Calculations on ordered Cd0.2Zn0.8Se (space group R3m) (biaxially strained by -0.75% in the (0001) plane) with r²SCAN yield a V/N of 23.6 Å^3/atom.